{"formula": "Co (cobalt)", "sg": "P6₃/mmc, No. 194", "case": "interstitial S diffusion, FM, at the highest saddle point for 3D diffusion, S coordinated by 9 Co", "xc": "RPBE", "shortest S-Co distance [Å]": 1.94, "distance of S from the nearest ideal Co site [Å]": 1.45, "length of S's hop [Å]": 1.79}
{"formula": "five-coordinate site of α-AlF₃(01-12)", "case": "reaction Al(PEt3)* + 3 F* → Al vacancy + AlF3(PEt3)(g) at a top Al atom (originally bonded to 5 F), simulation cell with a 1.92 nm² cross-section parallel to the surface", "xc": "ωB97M-V//r2SCAN+rVV10", "remark": "not checked against measurements", "desorption energy of the etch product [eV]": 5.81}
{"formula": "reaction RuO(EtCp)* → RuO* + (EtCp)* on Ru(10-11)", "xc": "optB88-vdW//rev-vdW-DF2", "remark": "the same calculation in rev-vdW-DF2 missed its lab check; DFT didn't follow the whole path", "activation barrier from the adsorbed reactant [eV]": 1.33}
{"formula": "α-cristobalite SiO₂(101) with a single-silanol surface concentration of 4.9 × 10¹⁴ cm⁻²", "case": "reaction O-Zr(C5H5)(NMe2)2* + NH3 → O-Zr(NH2)(NMe2)2* + CpH (co-reactant's ligand exchange; following O-H* + ZrCp(NMe2)3 → O-Zr(C5H5)(NMe2)2* + HNMe2; the grafted Zr is bonded to one O of the surface), calculated in a cell of 1.63 square nanometers", "xc": "HSE06-D3(BJ)//r2SCAN+rVV10", "calculated gap of the thin slab with its surface states (before the step) [eV]": 4.97, "highest occupied level of the slab (before the step, relative to vacuum) [eV]": -5.94, "lowest unoccupied level of the slab (before the step, relative to vacuum) [eV]": -0.97, "calculated gap of the thin slab with its surface states (at the transition state) [eV]": 4.50, "calculated gap of the thin slab with its surface states (after the step, with any gaseous product gone) [eV]": 4.93, "highest occupied level of the slab (after the step, with any gaseous product gone, relative to vacuum) [eV]": -5.91}
{"formula": "zincite (zinc oxide)", "case": "(S_O–Cu_Zn) defect complex, charge +2, spin 1/2, about C1 symmetry, nucleus: S with 1 O at 1.65 Å, 1 Cu at 2.18 Å and 2 Zn at 2.38 to 2.41 Å, part of the defect, 2.18 Å from the atom with the most spin", "xc": "PBEsol on HSE06 geometries", "quadrupole coupling eQVzz/h of ³³S [MHz]": -41.8, "net spin on the atom (in its Voronoi cell) [electrons]": 0.219}
{"formula": "rhombohedral lanthanum aluminate", "case": "point defect Ti_La", "xc": "G₀W₀@r2SCAN + r2SCAN relaxation energies", "remark": "less sure for a partly filled d or f shell; r2SCAN misplaces the host's 4f levels; the host's gap may be too narrow; not converged with the cell's size; not checked against measurements", "transition level above valence band (+1/0) [eV]": 2.56}
{"formula": "γ-indium monoselenide", "sg": "R3m, No. 160", "case": "point defect Coᵢ, best-case growth conditions for incorporation, μ_Co = 0 eV with the elemental standard state as zero", "xc": "r2SCAN+rVV10 with HSE06 band edges", "remark": "a lower state may be missing; not checked against measurements", "formation energy with Fermi level at valence band top (charge +2) [eV]": 0.89, "formation energy with Fermi level at valence band top (charge +1) [eV]": 0.91, "formation energy with Fermi level at valence band top (charge 0) [eV]": 1.78, "formation energy with Fermi level at valence band top (charge -1) [eV]": 3.02, "formation energy with Fermi level in mid gap [eV]": 1.49}
{"formula": "Y solute atom at the [1-10]-axis Σ3 symmetric tilt CSL boundary on the (111) plane of bcc Mo", "case": "solute coverage of one atom per 0.69 nm²", "xc": "r2SCAN meta-GGA", "remark": "only its sign was checked against measurements", "Rice-Wang change in the work of separation per solute atom (negative if embrittling) (solute at its most stable site on either fracture surface) [eV]": -2.13, "change in the work of separation per area (solute at its most stable site on either fracture surface) [J/m²]": -0.50}
{"formula": "gaseous RuH(cyclo[NSiH2NHSiH2])(acac)2(CO)", "case": "acac: acetylacetonate", "xc": "ωB97X-D3(BJ)", "remark": "a species has a lower, rearranged form", "dipole moment [D]": 0.56}
{"formula": "hydroxylated α-Al2O3(0001), with 15.3 bridging OH per nm²", "case": "surface O atom (bonded to H and 2 Al, and to Al of the adsorbate; donating 2 H bonds to O; level with the adsorbate-free surface's top heavy atom; one of 3 alike) beside intact adsorbed Al2Cl6, coverage 0.73 per nm²", "xc": "r2SCAN on r2SCAN+rVV10 geometries", "remark": "partly dissociated, with a bond stretched by over 18%", "Bader charge of O (ground state) [e]": -1.56, "Bader charge of O (with the core hole, counting its charge) [e]": -1.00, "range of the initial-state O 1s shifts over the like atoms (highest less lowest) [eV]": 0.19}
{"formula": "NiGe (nickel germanide)", "sg": "Pnma, No. 62", "case": "MnP-type, b < a < c, uniaxial tension along [001], all other stress components relaxed", "xc": "r2SCAN meta-GGA", "remark": "this method missed its lab check", "ideal tensile strength (first peak of the true stress) [GPa]": 7.14, "ratio of the ideal strength to the Young's modulus": 0.053}
{"formula": "PtAl₂ (platinum dialuminide)", "sg": "Fm-3m, No. 225", "case": "freestanding 1.46-nm-thick (110)-oriented thin film, number of atomic layers: 7, T: 300 K, transport axis: [001]", "xc": "RPBE on rescaled r2SCAN geometries", "remark": "not checked against measurements", "ballistic conductance per width (Fermi level shifted by -0.2 eV) [G₀/nm]": 13.7, "ballistic conductance per width (Fermi level shifted by -0.1 eV) [G₀/nm]": 13.5, "ballistic conductance per width (Fermi level shifted by +0.1 eV) [G₀/nm]": 13.3, "ballistic conductance per width (Fermi level shifted by +0.2 eV) [G₀/nm]": 13.2}
{"formula": "H-covered AlN(0001)", "case": "reaction H2O(g) + H* → OH* + H2(g) (exchange with a surface group; the molecule's H atom bonds to the surface group's H atom, and the rest of the molecule stays on the surface) at a surface Al atom, H on three top atoms in four, 1.00 nm² cell", "xc": "r2SCAN+rVV10", "zero-point correction to the adsorption energy before reaction [eV]": 0.11, "zero-point correction to the reaction energy (from the separated reactants to the separated products) [eV]": -0.09}
{"formula": "GaP:Ge (F-43m, N_Ge = 3.9×10²⁰ cm⁻³, 1.56% of P sites)", "case": "non-SOC calculation, ordered array of neutral impurities, host at its undoped r2SCAN lattice constants", "xc": "r2SCAN meta-GGA", "remark": "the same calculation in HSE06 missed its lab check; the mass is rough, as the band is strongly mixed", "optical effective mass of the holes [m_e]": 0.498, "unscreened plasma energy [eV]": 1.03}
{"formula": "hydroxylated bixbyite In2O3(111), with 3.4 bridging OH per nm²", "case": "reaction O-H* + InMe2(OiPr) → O-InMe(OiPr)* + CH4 (first ligand exchange), 1.78 nm² cell", "xc": "transition-state theory on RPBE//r2SCAN+rVV10", "remark": "r2SCAN+rVV10 missed its lab check on barriers", "log10 of the rate constant of crossing the barrier in s⁻¹ (from the adsorbed state, 100 °C)": -2.3, "log10 of the rate constant of crossing the barrier in s⁻¹ (from the adsorbed state, 200 °C)": 1.0, "log10 of the rate constant of crossing the barrier in s⁻¹ (from the adsorbed state, 300 °C)": 3.2, "log10 of the rate constant of crossing the barrier in s⁻¹ (from the adsorbed state, 400 °C)": 4.7}
{"formula": "β-Si3N4", "sg": "P63/m", "case": "Hf on Si's site next to Mg on Si's site, net spin 1 μB at charge -1 and 0 μB at charge -2", "xc": "DD-r2SCAN + one-dimensional multiphonon theory with HSE06 coupling", "remark": "from an extrapolated curve; other routes probably dominate; such values missed their lab check badly, and real capture can be far faster", "direct multiphonon capture cross-section at 300 K (hole capture at charge -2) [cm²]": 3.8e-17}
{"formula": "amorphous oxide of Ga and Zn in the atomic ratio 1:1", "case": "O atom (bonded to 2 Ga and 1 Zn; 2.86 Å from the defect) at interstitial H (charge +1; as a hydroxyl; nearest metals Ga at 2.4 Å, Zn at 2.4 Å, Ga at 3.0 Å, Zn at 3.1 Å and Zn at 3.5 Å)", "xc": "LAK on r2SCAN geometries", "remark": "such values missed their lab check; a learned potential made the glass", "quadrupole coupling C_Q of ¹⁷O [MHz]": -3.79}
{"formula": "4H-silicon carbide", "case": "defect pair of interstitial F and a substitutional vanadium impurity at the Si site, 4H polytype, charge -2, spin 1, on the hexagonal site of Si, about Cs symmetry, nucleus: C with 3 Si at 1.81 to 1.88 Å and 1 V at 2.08 Å, 2.08 Å from the atom with the most spin, mean of 3 alike", "xc": "HSE06 hybrid DFT", "principal ¹³C hyperfine value (smallest in size) [MHz]": -11.8, "principal ¹³C hyperfine value (middle in size) [MHz]": -12.0, "principal ¹³C hyperfine value (largest in size) [MHz]": -12.4, "core-polarization part of the isotropic ¹³C hyperfine coupling [MHz]": 2.20}
{"formula": "amorphous oxide of In and Ga in the atomic ratio 1:5", "case": "O atom (bonded to 2 In and 2 Ga; 2.54 Å from the defect) at interstitial H (charge +1; as a hydroxyl; nearest metals Ga at 2.3 Å, Ga at 2.5 Å, In at 2.8 Å, Ga at 2.8 Å and In at 3.3 Å)", "xc": "HSE06 on r2SCAN geometries", "remark": "such values missed their lab check; a learned potential made the glass; includes a lasting rearrangement of the glass", "quadrupole coupling C_Q of ¹⁷O [MHz]": 3.52}
{"formula": "reaction Ir(C2H4)2(Cp)* → Ir(C2H4)2* + (Cp)* on Ir(111) precovered with 5.0 O per nm²", "case": "1.61 nm² of surface per periodic cell", "xc": "rev-vdW-DF2", "remark": "the saddle is mainly another motion than the bond's breaking", "Ir-C distance in the transition state (breaking bond) [Å]": 2.16, "magnitude of the transition state's imaginary frequency (rigid slab) [cm-1]": 39, "net Bader charge on the adsorbate in the transition state [e]": 0.28, "zero-point correction to the forward barrier [eV]": -0.09}
{"formula": "zinc-blende cadmium telluride", "case": "point defect F_Te, spin magnetic moments of 1 and 0 μB in charge states 0 and -1, respectively", "xc": "r2SCAN meta-GGA", "remark": "one charge is never the lowest (negative U); it has rearranged away from the named sites; one vibration describes it poorly; from an extrapolated curve; such barriers missed their lab check, and real ones can be far lower", "classical capture barrier from the configuration-coordinate curves (hole capture at charge -1) [eV]": 0.08}
{"formula": "gaseous Mo(CO)", "case": "name: carbonylmolybdenum", "xc": "r2SCAN-D4//ωB97X-D3(BJ)", "remark": "a ground state's spin is unsure", "adiabatic electron affinity [eV]": 0.76}
{"formula": "GaN (gallium nitride)", "sg": "P6₃mc, No. 186", "case": "ordered alloy with Mg substituting for 1 of 8 Ga atoms, B4 parent lattice, cell formula Ga₇MgN₈, cell symmetry P3m1, total charge 0, tensile axis [0001], uniaxial stress conditions", "xc": "GGA-PBEsol", "true tensile stress (at 1% tensile strain) [GPa]": 2.67, "true tensile stress (at 2.5% tensile strain) [GPa]": 6.80, "true tensile stress (at 5% tensile strain) [GPa]": 13.8, "true tensile stress (at 7.5% tensile strain) [GPa]": 20.7, "true tensile stress (at 10% tensile strain) [GPa]": 26.5, "true tensile stress (at 12.5% tensile strain) [GPa]": 30.7}
{"formula": "bond scission in SiH₃N(CH₃)₂* yielding SiH₂N(CH₃)₂* + H* on Si-terminated Mo₃Si(110) after adsorption of an additional 8.9 Si atoms nm⁻²", "case": "1.35 nm² of surface per periodic cell", "xc": "harmonic transition-state theory on RPBE//rev-vdW-DF2", "remark": "may be too fast, as any rise to the separated fragments isn't counted", "log10 of the reaction probability per collision from the gas (300 °C)": -11.1}
{"formula": "a single Au adatom on bare MgO(100)", "xc": "transition-state theory on HSE06//r2SCAN+rVV10 with r2SCAN+rVV10's prefactor", "remark": "the same calculation in r2SCAN+rVV10 missed its lab check on barriers", "rate per path of hopping in the easiest direction (25 °C) [s⁻¹]": 2.6e+06, "rate per path of hopping in the easiest direction (100 °C) [s⁻¹]": 3.1e+07, "rate per path of hopping in the easiest direction (250 °C) [s⁻¹]": 5.2e+08, "rate per path of hopping in the easiest direction (400 °C) [s⁻¹]": 2.5e+09}
{"formula": "gas-phase oxidative addition NbHCp2 + HI → NbH2Cp2I", "xc": "ωB97X-D3(BJ)", "Hirshfeld charge on the Nb in the product [e]": 0.46}
{"formula": "Pd substituting for one Mo atom at a depth of 1.7 Å in Si-terminated hexagonal MoSi₂(10-11)", "xc": "r2SCAN+rVV10 on rescaled rev-vdW-DF2 geometries", "remark": "the same calculation in rev-vdW-DF2 missed its lab check on pure metals", "substitution energy (Pd taken from solid Pd, Mo returned to solid Mo) [eV]": 0.78, "segregation energy (from the like site 4.6 Å deep, negative if this site is favored) [eV]": -0.75}
{"formula": "gas-phase dissociation Ni(MeCp)F → NiF + MeCp", "xc": "CCSD(T)//ωB97X-D3(BJ)", "remark": "not checked against measurements", "bond dissociation energy at 0 K [eV]": 3.99}
{"formula": "monoclinic HfO2", "sg": "P21/c", "case": "Nb on Hf's site next to Si on Hf's site, net spin 1 μB at charge -2 and 2 μB at charge -3", "xc": "DD-r2SCAN", "remark": "may be a broken-symmetry spin state; the pair isn't bound at some charges; the host also self-traps holes; such values missed their lab check", "emission width at 0 K (hole capture at charge -3) [eV]": 0.60}
{"formula": "unmodified nickel (111)", "case": "ordered monolayer of the phosphonic acid C2H7O3P (R-PO(OH)2 → RPO3H* + ½ H2, R = ethyl), 4.81 molecules/nm², 1 per cell", "xc": "rev-vdW-DF2", "mean number of bonds to the surface [per molecule]": 2, "mean bond length from the molecule's O to the surface's Ni [Å]": 1.97}
{"formula": "C substituting for Si at the coincidence interface of C54 TiSi₂(001) with Ta-terminated WC-type TaN(0001)", "case": "one solute per 1.38 nm² of interface, 7:19 surface-cell match, rotation angle 4.2°, TaN under -1.2% and -1.8% in-plane strain, a shortest, c longest", "xc": "r2SCAN meta-GGA", "remark": "not checked against measurements; an idealized interface, with no sites tried inside the TaN; the host has moments that may be an artifact; a lower, rearranged form on a fracture surface isn't counted; may depend strongly on the coverage; the conductor would break within itself first", "free-surface segregation energy from its most stable form, off the lattice sites beside an empty Si site, in bulk TiSi2 (negative if bound) (solute on the TiSi2 fracture surface) [eV]": -2.42}
{"formula": "Si(100)-(2×1), with one F on each dimer atom", "case": "C atom (in C6H18N3Sn; bonded to 3 H and N; one of 6 alike) of reacted Sn(NMe2)4 (split into C6H18FN3Sn (with F from the slab, with no bond to the surface) and C2H6N (on Si)), coverage 0.85 per nm²", "xc": "r2SCAN+rVV10", "remark": "other products may be lower", "shortest bond length C-H [Å]": 1.09, "longest bond length C-H [Å]": 1.10, "bond length C-N [Å]": 1.46, "height above the adsorbate-free surface's top heavy atom [Å]": 3.2}